Q: What does HSE03 give for BaLaZn$_{2}$Si$_{2}$ (P-3m1)?
A: The DOS near E$_{F}$ (about ±0.2 eV) is 0.508 states/eV per atom.

Task: estimate the PET-MAD-S 1.6 (machine-learned potential) result for Cs$_{2}$RbPF$_{6}$ (Fm-3m).
Answer: heat of formation -2.64 eV atom⁻¹

Task: estimate the mBEEF result for NaMgRhH$_{6}$ (F-43m).
Answer: mean atomic volume 8.8 Å³/atom

Task: estimate the HSE06 result for Fr$_{2}$MoCuI$_{6}$ (Fm-3m) (remark: not the ground state).
Answer: lattice parameter a 11.58 Å, mass density 5.849 g/cm^3, average nearest-neighbour interatomic distance 3.099 Å, min. Cu–1NN distance 2.954 Å and distance from Cu to its farthest first-shell neighbor 2.954 Å

Task: estimate the PET-OMat-S (machine-learned potential) result for InGa$_{4}$PBi$_{4}$ (R3m) (same cell size and shape as InGa$_{4}$PSb$_{4}$).
Answer: min. optical phonon freq. at Γ (imag. as negative) 12.06 cm^-1

Task: estimate the PBEsol result for Zn3Si (P63/mmc).
Answer: heat of formation 0.21 eV atom⁻¹

Q: What does HSEsol give for PbSTe (P6$_{3}$mc) (remark: doubtful)?
A: The DOS near E$_{F}$ (about ±0.2 eV) is 0.801 states/eV per atom.

Q: What does PET-OMAD-S (machine-learned potential) give for CaMgZnAl (F-43m) (at p = 1.5 GPa)?
A: The min. optical phonon freq. at Γ (imag. as negative) is 118.0 cm^-1.

Q: What does r²SCAN give for MgHgTe$_{2}$ (P3m1) (at p = 4 GPa)?
A: The theoretical band gap is 0.85 eV.

Q: What does LDA give for ScAgGa (P-6m2) (uniaxial [1-100] strain of -0.75%) (remark: without LO-TO splitting)?
A: The highest Γ-point phonon frequency is 227 cm^-1.

Task: estimate the r²SCAN result for SnGe5 (P3m1) (at 6 GPa).
Answer: mean atomic volume 23.0 Å³/atom

Q: What does PET-OMAD-S (machine-learned potential) give for ScInS$_{2}$ (R3m)?
A: The compression modulus is 50 GPa.

Q: What does PBEsol give for MgTeO$_{4}$ (I-4)?
A: The min. optical phonon freq. at Γ (imag. as negative) is 90.44 cm^-1, the relative permittivity ε$_{r}$ (electronic contribution, averaged over directions) is 2.294, the long-wavelength index of refraction (isotropic average) is 1.515 and the extraordinary minus ordinary refractive index is 0.012.

Task: estimate the r²SCAN result for Li$_{3}$SbS$_{4}$ (P-43m) ((001) plane strained biaxially by +0.5%).
Answer: mass density 2.585 g/cm^3, average nearest-neighbour interatomic distance 2.386 Å, min. Sb–1NN distance 2.355 Å, distance from Sb to its farthest first-shell neighbor 2.355 Å and relative change in the (001) interplanar spacing -0.573 %

Q: What does BEEF-vdW give for PtSbSe (Pmn21)?
A: The DOS near E$_{F}$ (about ±0.2 eV) is 0.508 states/eV per atom.

Q: What does MACE-MPA-0 (machine-learned potential) give for Ag$_{3}$In$_{2}$GaO$_{6}$ (C2/m)?
A: The mean atomic volume is 14.5 Å³/atom.